Computed values

According to PBEsol on r²SCAN geometries, rhenium in place of an titanium atom in amorphous Ti38B25N37 (mean of the per-site values) (remark: not checked against measurements; a learned potential made the glass; sites were chosen for an easy hop of the host's atom) has a binding energy to a neighboring Ti vacancy (positive = attractive) of -0.14 eV.
According to RPBE on r²SCAN geometries, phosphorus in place of an titanium atom in amorphous Ti47N33O20 (mean of the per-site values) (remark: not checked against measurements; a learned potential made the glass; only 1 site gave a value; sites were chosen for an easy hop of the host's atom) has a binding energy to a neighboring Ti vacancy (positive = attractive) of -0.19 eV and an activation energy of the vacancy hop relative to that of Ti itself (difference in barriers minus vacancy binding) of 0.58 eV.
According to r2SCAN meta-GGA, beryllium in place of an titanium atom in amorphous Ti42Si8N50 (mean of the per-site values) (remark: not checked against measurements; a learned potential made the glass; only 2 sites gave a value; sites were chosen for an easy hop of the host's atom) has a binding energy to a neighboring Ti vacancy (positive = attractive) of -0.01 eV and a hopping barrier to a neighbouring vacant Ti site of 0.42 eV.
At the PBEsol on r²SCAN geometries level, Mg on Ti's site in amorphous Ru50Ti50 (mean over sites) (remark: not checked against measurements; a learned potential made the glass; only 1 site gave a value; sites were chosen for an easy hop of the host's atom) shows a binding energy to a neighboring Ti vacancy (positive = attractive) of -0.02 eV and a hopping barrier to a neighbouring vacant Ti site of 0.38 eV.
At the r2SCAN meta-GGA level, germanium in place of an titanium atom in amorphous Ti38B25N37 (mean of the per-site values) (remark: not checked against measurements; a learned potential made the glass; some hops don't start from their lowest state; sites were chosen for an easy hop of the host's atom) shows a binding energy to a neighboring Ti vacancy (positive = attractive) of 0.26 eV.